| Crystal | Case | Theory | Remark | Shortest bond length Al-Al [Å] | Longest bond length Al-Al [Å] | Bond length Al-N (to the adsorbate) [Å] |
|---|---|---|---|---|---|---|
| pristine Al(111) | surface Al atom (bonded to 6 Al, and to N of the adsorbate; 0.6 Å above the adsorbate-free surface's top heavy atom) beside the adsorbed product of the step Hf(NMe2)4 → Hf(NMe2)3* + NMe2*, coverage 0.91 per nm² | r²SCAN+rVV10 | the product may have lower forms | 2.86 | 2.91 | 1.84 |